Computed values

We ran LAK on r2SCAN geometries on an O atom (bonded to 1 In and 3 Zn; 2.68 Å from the defect) at an O vacancy (charge 0; the missing O was bonded to 1 In and 3 Zn; nearest metals Zn at 1.6 Å, In at 1.7 Å, Zn at 1.8 Å, Zn at 2.8 Å and Zn at 3.3 Å) in a-InGaZnO$_4$ (remark: such values missed their lab check; a learned potential made the glass; includes a lasting rearrangement of the glass) and found that its ¹⁷O C_Q is 3.39 MHz.